Simulation summary

When SiZr₂GeO₈ (space group Pmm2, no. 25) (at 2 GPa) is calculated with DFT (LDA), the calculated VBM–CBM gap is 1.59 eV.
When AgAlSeS (space group I212121) is calculated with DFT-HSE06, the calculated min. direct gap is 2.697 eV.
We ran DFT (LDA) on Sn₂Ge₅C (space group R3m, no. 160) and found that its cell volume per atom is 21.4 Å3/atom.
When NiBrI (space group R3m) (+3% biaxial strain in the (0001) plane) is calculated with PBE+D3(BJ), the lattice strain Δd/d_0 of the (0001) planes is -1.883 %.
We ran DFT-PBEsol on MoO₃-II (space group P2₁/m, no. 11) (remark: doubtful: it includes the strain energy of another functional's geometry) and found that its heat of formation is -1.94 eV atom⁻¹. Experimentally, MoO3 (Pnma) has a formation enthalpy of -755 kJ/mol, or -1.956 eV/atom (298 K).
When AgCuIn (space group P3m1, no. 156) is calculated with SevenNet-l3i5 (machine-learned potential), the cell volume per atom is 17.6 Å3/atom.
We ran DFT-PBE on InAlSe3 (space group R3c) and found that its a is 6.730 Å, its c is 18.02 Å, its crystallographic density D_x is 5.340 g/cc and its average nearest-neighbor distance ⟨d_NN⟩ is 2.590 Å.
We ran HSE06@PBE on Pb2BiNbO6 (space group Amm2) and found that its calculated VBM–CBM gap is 2.56 eV.